First-principles data

Formula  Space group  Case  Theory  Remark  Result
Hf3Cu4Si4 (121) surface  Immm, no. 71  -  RPBE  -  E_ads(H) from RPBE -0.27 eV; DFT-RPBE CO adsorption energy -1.10 eV; H adsorption energy minus CO adsorption energy (RPBE) 0.83 eV
CeSn3 (111) surface  Pm-3m, no. 221  -  RPBE  -  E_ads(H) from RPBE 0.46 eV; DFT-RPBE OH adsorption energy -0.90 eV; H adsorption energy minus OH adsorption energy (RPBE) 1.36 eV
Fe3Pd4 (31-1) surface  C2/m, no. 12  -  RPBE  -  E_ads(H) from RPBE -0.26 eV; E_ads(S) from RPBE -1.404 eV; difference in energy of adsorption (H minus S) at the GGA-RPBE level 1.14 eV
Ti2InN MAX phase (10-10) surface  -  -  RPBE  -  E_ads(H) from RPBE -0.38 eV; DFT-RPBE OH adsorption energy -1.19 eV; H adsorption energy minus OH adsorption energy (RPBE) 0.81 eV
YNiSn (101) surface  Pnma, no. 62  -  RPBE  -  E_ads(H) from RPBE -0.74 eV; E_ads(S) from RPBE -2.517 eV; difference in energy of adsorption (H minus S) at the GGA-RPBE level 1.77 eV
BaAg2BiSb  P4/nmm  (112) surface  RPBE  relaxed again to a volume 8% larger than its try's  E_ads(H) from RPBE 0.26 eV; E_ads(S) from RPBE -0.39 eV; difference in energy of adsorption (H minus S) at the GGA-RPBE level 0.66 eV
L12 trinickel silicide (111) surface  -  slab: large  RPBE  -  E_ads(H) from RPBE -0.80 eV; DFT-RPBE OH adsorption energy 0.03 eV; H adsorption energy minus OH adsorption energy (RPBE) -0.83 eV
Na4WO5 (1-11) surface  P-1, no. 2  -  RPBE  relaxed again to a volume 11% larger than its try's  E_ads(H) from RPBE 0.68 eV
ZrTe  P-6m2  (0001) surface  RPBE  -  E_ads(H) from RPBE -0.88 eV
BaCa2Au4  P-1  (1-10) surface  RPBE  relaxed again to a volume 8% larger than its try's  E_ads(H) from RPBE 0.00 eV
Ca4Mg3 (001) surface  I4/mmm, no. 139  slab: large  RPBE  -  E_ads(H) from RPBE -0.31 eV; E_ads(S) from RPBE -3.38 eV; difference in energy of adsorption (H minus S) at the GGA-RPBE level 3.07 eV
Nb5Se4 (110) surface  I4/m, no. 87  -  RPBE  -  E_ads(H) from RPBE 0.19 eV; DFT-RPBE OH adsorption energy -0.52 eV; H adsorption energy minus OH adsorption energy (RPBE) 0.71 eV
α′-Ag3In (111) surface  -  -  RPBE  relaxed again to a volume 8% larger than its try's  E_ads(H) from RPBE 0.30 eV
Ca8In3 (001) surface  P-1, no. 2  -  RPBE  -  E_ads(H) from RPBE -0.94 eV; DFT-RPBE CH3 adsorption energy -0.11 eV; H adsorption energy minus CH3 adsorption energy (RPBE) -0.83 eV
BaAuAl2Ge  I4mm, no. 107  -  RPBE  -  E_ads(H) from RPBE -0.39 eV
double perovskite strontium yttrium tantalate (10-1) surface  -  -  RPBE  -  E_ads(H) from RPBE 0.71 eV
Cs2Pd2Ag (0001) surface  R-3m, no. 166  -  RPBE  -  E_ads(H) from RPBE 0.19 eV; E_ads(S) from RPBE -0.851 eV; difference in energy of adsorption (H minus S) at the GGA-RPBE level 1.04 eV
famatinite-type Cu3SbSe4 (102) surface  -  -  RPBE  relaxed again to a volume 9% larger than its try's  E_ads(H) from RPBE -0.17 eV; DFT-RPBE OH adsorption energy 0.67 eV; H adsorption energy minus OH adsorption energy (RPBE) -0.85 eV
Co4Au5  I4/mmm  (301) surface  RPBE  -  E_ads(H) from RPBE -0.13 eV; DFT-RPBE OH adsorption energy 0.46 eV; H adsorption energy minus OH adsorption energy (RPBE) -0.58 eV
DyPd7Au4  P4/mmm  (113) surface  RPBE  -  E_ads(H) from RPBE -0.61 eV
Ni7Pt5  P2  (13-1) surface  RPBE  -  E_ads(H) from RPBE -0.38 eV
Ti3Nb2C4 (31-2) surface  C2/m, no. 12  slab: large  RPBE  -  E_ads(H) from RPBE -0.85 eV; E_ads(Cl) from RPBE -2.07 eV; difference in energy of adsorption (H minus Cl) at the GGA-RPBE level 1.22 eV
ordered In0.75Ga0.25Bi (102) surface  I-42m, no. 121  -  RPBE  relaxed again to a volume 11% larger than its try's  E_ads(H) from RPBE 0.56 eV
SrSi2  P-3m1  (01-11) surface  RPBE  -  E_ads(H) from RPBE -0.27 eV; E_ads(N) from RPBE -0.34 eV; difference in energy of adsorption (H minus N) at the GGA-RPBE level 0.067 eV
Hf2Zr2O  Cmce, no. 64  -  RPBE  -  E_ads(H) from RPBE -1.17 eV
CuAu6Zn2 (301) surface  P42/mnm, no. 136  -  RPBE  -  E_ads(H) from RPBE 0.21 eV; DFT-RPBE OOH adsorption energy 3.84 eV; H adsorption energy minus OOH adsorption energy (RPBE) -3.63 eV
Li6Cu7 (0001) surface  R-3m, no. 166  -  RPBE  -  E_ads(H) from RPBE -0.40 eV; DFT-RPBE OH adsorption energy -2.01 eV; H adsorption energy minus OH adsorption energy (RPBE) 1.61 eV
hexagonal Mn3Ga (10-10) surface  -  slab: large  RPBE  -  E_ads(H) from RPBE -0.37 eV; DFT-RPBE OH adsorption energy -0.28 eV; H adsorption energy minus OH adsorption energy (RPBE) -0.09 eV
TiTaC  C2/m  (100) surface  RPBE  -  E_ads(H) from RPBE -1.226 eV
Ag2HgSnSe2S2 (100) surface  C2, no. 5  -  RPBE  relaxed again to a volume 11% larger than its try's  E_ads(H) from RPBE 0.54 eV
TiGaGe  Cmcm, no. 63  -  RPBE  −0.06 eV on another face  E_ads(H) from RPBE 0.384 eV
Mn12Ge4N3 (001) surface  P4/m, no. 83  -  RPBE  -  E_ads(H) from RPBE -0.29 eV; difference in energy of adsorption (H minus N) at the GGA-RPBE level 0.05 eV